First-principles data

* O8 P2 Ra1 W1 (space group C2/m, no. 12): r2SCAN+U electron mass (along a) 5.1 m_e, electron mass (along b) 12 m_e
* RbNiPuS3 (space group Cmcm): r2SCAN meta-GGA nearest neighbours (Ni–S) 2.26 Å, nearest neighbours (Pu–S) 2.69 Å, nearest neighbours (Rb–S) 3.39 Å
* YScPt2 (space group Amm2): r2SCAN meta-GGA states at Fermi level with spin-orbit coupling 0.69 per eV per atom, cohesive energy with spin-orbit coupling 5.85 eV/atom
* Ba1 Ca1 F7 Ga1 (space group P2/c, no. 13): HSE06 hybrid DFT calculated least direct gap 8.53 eV, calculated band gap with spin-orbit coupling 8.53 eV
* Mg1 Rh6 Sb4 (space group P-6m2, no. 187): r2SCAN meta-GGA states at the Fermi level per eV per atom of its element (Rh 4d) 0.58, states at the Fermi level per eV per atom of its element (Sb 5s) 0.046, states at the Fermi level per eV per atom of its element (Sb 5p) 0.31
* Er1 Ni2 P2 (space group I4/mmm, no. 139): r2SCAN meta-GGA nearest neighbours (Ni–P) 2.25 Å, nearest neighbours (Er–P) 2.94 Å
* Am1 C1 Cl1 N2 (space group P2_1/m, no. 11): r2SCAN meta-GGA hole mass (at 2° from a) 1.0 m_e, hole mass (along b) 2.5 m_e, hole mass (at 2° from the normal to the ab plane) 29 m_e
* Bi2 P1 Te1 Y4 (space group P2/m, no. 10): r2SCAN+rVV10 interband ε2 (3 eV) 13, interband ε2 (5 eV) 9.1
* Ni2RhIr (space group Pmm2): r2SCAN meta-GGA formation energy 0.04 eV/atom
* La1 Si1 Zn1 (space group P-6m2, no. 187): r2SCAN meta-GGA bulk modulus 81 GPa
* SmIr4B4 (space group P42/n): r2SCAN meta-GGA electrons per atom (filled shells, Sm 5d) 2.0, band centre from the Fermi level (filled shells, Sm 5d) -3.44 eV, electrons per atom (filled shells, Ir 5d) 7.8, band centre from the Fermi level (filled shells, Ir 5d) -4.08 eV, electrons per atom (filled shells, B 2p) 2.5, band centre from the Fermi level (filled shells, B 2p) -5.38 eV
* Ba5 Bi2 P1 (space group C2/c, no. 15): r2SCAN+rVV10 log moment slope with log volume -0.10, hydrostatic bulk modulus 25.0 GPa
* Cu9 La1 Ni3 (space group C2/m, no. 12): r2SCAN meta-GGA resistivity times mean free path along worst axis 16.1 ×10⁻¹⁶ Ω m²
* Cs2 F4 O1 Te1 (space group Cmcm, no. 63): r2SCAN meta-GGA bulk over shear modulus 2.17, longitudinal sound speed 2.73 km/s, transverse sound speed 1.46 km/s, mean sound speed 1.63 km/s, Debye temperature 174 K, minimum lattice thermal conductivity 0.40 W/(m K)
* Al1 Ba2 Te5 Ti1 (space group Cmc2_1, no. 36): r2SCAN+rVV10 mean Bader basin volume (Ba) 28.1 Å³, mean Bader basin volume (Al) 8.5 Å³, mean Bader basin volume (Ti) 12.8 Å³, mean Bader basin volume (Te) 45.0 Å³
* C14H17N3O4S (space group P-1, no. 2): r2SCAN+rVV10 mean electron effective mass 16.00 m_e
* Ge1 La1 Pd1 (space group P-6m2, no. 187): r2SCAN meta-GGA interband ε2 (0.5 eV) 39, interband ε2 (0.75 eV) 25, interband ε2 (1 eV) 14, interband ε2 (1.25 eV) 12, interband ε2 (1.5 eV) 17, interband ε2 (2 eV) 10
* Ag3 Ga1 In2 (space group Cmcm, no. 63): r2SCAN meta-GGA nearest neighbours (Ag–Ga) 2.75 Å, nearest neighbours (Ag–Ag) 2.80 Å, nearest neighbours (Ag–In) 2.87 Å
* Cu4 Si2 Zr1 (space group P4_2/mnm, no. 136): r2SCAN meta-GGA quadrupole coupling size (Cu) 5.26 MHz, highest NQR line (Cu) 2.64 MHz, field gradient Vzz (Si) 1.66 ×10²¹ V/m², field gradient's asymmetry (Si) 0.63
* Ba1 Bi1 P1 (space group Cmcm, no. 63): r2SCAN+rVV10 colour CIELAB (L*) 80, colour CIELAB (a*) 3, colour CIELAB (b*) 21, colour CIELAB (C*) 21
* BaAl2O4 (space group Ama2): r2SCAN meta-GGA density 4.08 g/cm³; vs measured: BaAl2O4 (P63): density = 3.99 g/cm³
* Fe1 Ir4 P3 Y2 (space group P-4m2, no. 115): r2SCAN meta-GGA bulk modulus 203 GPa
* Er3 Ga9 Pt2 (space group Immm, no. 71): r2SCAN meta-GGA states at the Fermi level per eV per atom of its element (Er 5d) 0.49, states at the Fermi level per eV per atom of its element (Pt 5d) 0.16, states at the Fermi level per eV per atom of its element (Ga 4s) 0.035, states at the Fermi level per eV per atom of its element (Ga 4p) 0.16
* C13H9ClN2O2 (space group P2_1, no. 4): r2SCAN+rVV10 electrons per atom (filled shells, N 2p) 3.2, band centre from the valence band top (filled shells, N 2p) -4.10 eV, electrons per atom (filled shells, Cl 3p) 5.1, band centre from the valence band top (filled shells, Cl 3p) -3.43 eV